Task: estimate the HSE06-D3(BJ)//r2SCAN+rVV10 result for the reaction O-Hf(OiPr)3* → O-HfH(OiPr)2* + Me2C=O (β-hydride elimination; following O-H* + Hf(OiPr)4 → O-Hf(OiPr)3* + iPrOH; the grafted Hf is bonded to one O and one OH of the surface) on hydroxylated α-cristobalite SiO2(101) (single silanols, 4.9 OH/nm²) (cell area 1.63 nm²).
Answer: vacuum-referenced LUMO level of the slab after the step and desorption of any gaseous product -1.16 eV